Q: What does r2SCAN meta-GGA give for CoPt4 [I4/mmm]?
A: The average Bader volume per Co atom is 9.7 Å³ and the average Bader volume per Pt atom is 15.7 Å³.

Q: What does r2SCAN meta-GGA give for Ba2LaAg [P4mm]?
A: The average Bader volume per Ba atom is 46.0 Å³, the average Bader volume per La atom is 39.9 Å³ and the average Bader volume per Ag atom is 40.0 Å³.

Task: estimate the r²SCAN+rVV10 result for ZnIn2Cl4 [P21/m].
Answer: average Bader volume per Zn atom 11.8 Å³, average Bader volume per In atom 30.1 Å³ and average Bader volume per Cl atom 30.2 Å³

Task: estimate the r²SCAN+rVV10 result for Ta(O2)F5 [Imm2].
Answer: average Bader volume per Ta atom 9.2 Å³, average Bader volume per O atom 15.4 Å³ and average Bader volume per F atom 15.7 Å³

Task: estimate the r²SCAN+rVV10 result for Ca$_{2}$Ni [C2/m, No. 12].
Answer: average Bader volume per Ca atom 21.1 Å³ and average Bader volume per Ni atom 40.0 Å³

Q: What does r2SCAN meta-GGA give for Mn$_{2}$FeAs$_{2}$ [Ibam, No. 72]?
A: The average Bader volume per Mn atom is 12.7 Å³, the average Bader volume per Fe atom is 12.2 Å³ and the average Bader volume per As atom is 23.8 Å³.

Task: estimate the r²SCAN+rVV10 result for AuSb$_{3}$S [P2$_{1}$/m, No. 11].
Answer: average Bader volume per Au atom 24.3 Å³, average Bader volume per Sb atom 25.4 Å³ and average Bader volume per S atom 24.5 Å³

Task: estimate the r2SCAN meta-GGA result for Ta$_{3}$VC$_{2}$As$_{2}$ [P3m1, No. 156].
Answer: average Bader volume per Ta atom 12.3 Å³, average Bader volume per V atom 9.0 Å³, average Bader volume per C atom 11.7 Å³ and average Bader volume per As atom 19.8 Å³

Task: estimate the r²SCAN+U result for strontium cobalt tungstate [No. 12].
Answer: average Bader volume per Sr atom 15.8 Å³, average Bader volume per Co atom 8.8 Å³, average Bader volume per W atom 8.3 Å³ and average Bader volume per O atom 12.7 Å³

Q: What does r2SCAN meta-GGA give for Hf$_{2}$FeIr [P4/mmm, No. 123]?
A: The average Bader volume per Hf atom is 13.2 Å³, the average Bader volume per Fe atom is 17.0 Å³ and the average Bader volume per Ir atom is 22.7 Å³.

Task: estimate the r2SCAN meta-GGA result for PbBeSi2O6 [C2/c].
Answer: average Bader volume per Pb atom 23.5 Å³, average Bader volume per Be atom 1.3 Å³, average Bader volume per Si atom 2.8 Å³ and average Bader volume per O atom 15.8 Å³

Task: estimate the r2SCAN meta-GGA result for MgTaPt$_{2}$ [Pmm2, No. 25].
Answer: average Bader volume per Mg atom 5.2 Å³, average Bader volume per Ta atom 13.4 Å³ and average Bader volume per Pt atom 22.9 Å³

Q: What does r²SCAN+rVV10 give for Tb$_{8}$CrTe$_{13}$Cl [Cmc2$_{1}$, No. 36]?
A: The average Bader volume per Tb atom is 17.9 Å³, the average Bader volume per Cr atom is 12.1 Å³, the average Bader volume per Te atom is 36.5 Å³ and the average Bader volume per Cl atom is 23.1 Å³.

Q: What does r²SCAN+rVV10 give for TiV$_{3}$Se$_{8}$ [R$\bar{3}$m, No. 166]?
A: The average Bader volume per Ti atom is 9.3 Å³, the average Bader volume per V atom is 9.8 Å³ and the average Bader volume per Se atom is 27.2 Å³.

Q: What does r2SCAN meta-GGA give for Sr$_{2}$Pd$_{6}$GaGe [C2/m, No. 12]?
A: The average Bader volume per Sr atom is 19.4 Å³, the average Bader volume per Pd atom is 22.6 Å³, the average Bader volume per Ga atom is 16.0 Å³ and the average Bader volume per Ge atom is 17.1 Å³.

Task: estimate the r²SCAN+U+rVV10 result for K$_{2}$CoI$_{4}$ [P2$_{1}$/m, No. 11].
Answer: average Bader volume per K atom 23.2 Å³, average Bader volume per Co atom 15.2 Å³ and average Bader volume per I atom 54.2 Å³

Q: What does r²SCAN+U give for CsV2WO8 [P-3m1]?
A: The average Bader volume per Cs atom is 36.1 Å³, the average Bader volume per V atom is 8.0 Å³, the average Bader volume per W atom is 9.1 Å³ and the average Bader volume per O atom is 17.6 Å³.

Q: What does r2SCAN meta-GGA give for La2FeGa2Ge4 [I4/mmm]?
A: The average Bader volume per La atom is 21.6 Å³, the average Bader volume per Fe atom is 14.1 Å³, the average Bader volume per Ga atom is 18.8 Å³ and the average Bader volume per Ge atom is 21.6 Å³.

Q: What does r²SCAN+rVV10 give for Al$_{2}$Se$_{2}$BrCl [Cm, No. 8]?
A: The average Bader volume per Al atom is 5.8 Å³, the average Bader volume per Se atom is 38.4 Å³, the average Bader volume per Br atom is 39.0 Å³ and the average Bader volume per Cl atom is 35.1 Å³.

Task: estimate the r2SCAN meta-GGA result for NaAg$_{3}$TiS$_{4}$ [P$\bar{4}$3m, No. 215].
Answer: average Bader volume per Na atom 11.7 Å³, average Bader volume per Ag atom 23.3 Å³, average Bader volume per Ti atom 9.9 Å³ and average Bader volume per S atom 31.7 Å³

Task: estimate the r²SCAN+rVV10 result for CsRbGeOSeS [C2/m].
Answer: average Bader volume per Cs atom 38.9 Å³, average Bader volume per Rb atom 30.8 Å³, average Bader volume per Ge atom 12.1 Å³, average Bader volume per O atom 19.1 Å³, average Bader volume per Se atom 45.1 Å³ and average Bader volume per S atom 37.2 Å³

Q: What does r2SCAN meta-GGA give for CaZn$_{10}$Al$_{2}$ [Fmmm, No. 69]?
A: The average Bader volume per Ca atom is 13.8 Å³, the average Bader volume per Zn atom is 16.5 Å³ and the average Bader volume per Al atom is 12.8 Å³.

Task: estimate the r2SCAN meta-GGA result for La$_{2}$ScIn$_{2}$ [C2/m, No. 12].
Answer: average Bader volume per La atom 29.1 Å³, average Bader volume per Sc atom 15.9 Å³ and average Bader volume per In atom 41.2 Å³

Task: estimate the r²SCAN+rVV10 result for C4H6AgN3 [Pna21].
Answer: average Bader volume per Ag atom 21.8 Å³, average Bader volume per C atom 8.5 Å³, average Bader volume per N atom 12.9 Å³ and average Bader volume per H atom 6.3 Å³